Simulation summary

Calculations on a surface Hf atom (bonded to 6 O; 0.9 Å below the adsorbate-free surface's top heavy atom) beside reacted MeOH (split into CH3O (on Hf) and H (on O)) on clean m-HfO2(001) (adsorption density 0.95 nm⁻²) with r²SCAN ΔSCF on r²SCAN+rVV10 geometries (remark: its lab check passed, but had no case like this; the surface is metastable, as it has a lower form; other products may be lower; less sure for a transition metal in a compound) yield a Hf 4f7/2 relative binding energy (substrate line set to zero) of 0.11 eV, a Hf 4f7/2 XPS shift due to initial-state effects, measured from the substrate's own peak of -0.08 eV and a core-hole screening contribution to the Hf 4f7/2 BE shift relative to the substrate signal of 0.19 eV. With HSE06 ΔSCF on r²SCAN+rVV10 geometries, we obtain for a Hf atom (in C9H24HfN3; bonded to 3 N, and to 2 O of the surface) of the adsorbed product of the step O-H* + Hf(NEtMe)4 → O-Hf(NEtMe)3* + HNEtMe on silanol-terminated SiO2 (α-cristobalite, (101) face) with 4.9 single ≡Si–OH sites per nm² (adsorption density 0.61 nm⁻²) (remark: not checked against measurements; the product may have lower forms; less sure for a transition metal in a compound) a ΔEB(Hf 4f7/2) relative to Hf with 4 N nearest neighbors in gas-phase Hf(NEtMe)4 of 0.79 eV.